First-principles data

According to DFT-PBEsol, the point defect Va_{Se}^× (next to 1 V and 2 W) in a sheet of WMoVSe6 (27-atom cell) (remark: doubtful) has a CBM depth below vacuum of 5.13 eV.
At the HLE17 level, Zn2GaNO2 (Cmc21) shows a calculated max. energy gap near EF of 2.233 eV and a calculated E_LUMO − E_HOMO of 2.233 eV.
At the vdW-DF3-opt1 level, the (010) surface of La2ZnSi (P21/m) (6.2 Å film) (remark: doubtful: it includes the strain energy of another functional's geometry) shows a surface energy of 1.12 J/m².
According to HSE12s, the (010) RbHgF2Br surface (P2_1/m) (9.7 Å film) has a calculated min. direct gap of 4.130 eV.
At the DFT-PBEsol level, BeHgS2 (Pmn2_1) shows a lowest zone-centre optic mode frequency (negative when imaginary) of 27.22 cm-1.
At the TASK level, an atomically thin sheet of Sb3AsS6 (remark: doubtful) shows a CBM depth below vacuum of 3.93 eV.
According to DFT-PBEsol, Pt substituting for Ca (11-fold site) in Ca3SiO (Imma) (1 in 18) has a calculated E_LUMO − E_HOMO of 0.000 eV.
According to optPBE-vdW, the (001) UTcC2 surface (Pnma) (5.5 Å film) has a DOS within ~0.2 eV of EF of 1.397 states/eV per atom.
At the DFT-r2SCAN level, the (10-10) NiRhF6 surface (R-3) (5.7 Å film) shows a surface energy of 0.58 J/m².
At the HISS+SOC level, Ga4AlP3As2 (R3m) shows a calculated min. direct gap of 2.338 eV.
According to DFT (LDA), the (110) surface of SnSi3C2Ge2 (Fmm2) (12.3 Å film) has an IP of 4.81 eV.
According to EAM (force field), Fe4Pd3Pt2 (Imm2) has a speed of sound (shear waves, polycrystal) of 2.156 km s⁻¹ and a Debye characteristic temperature from elastic data of 306.0 K.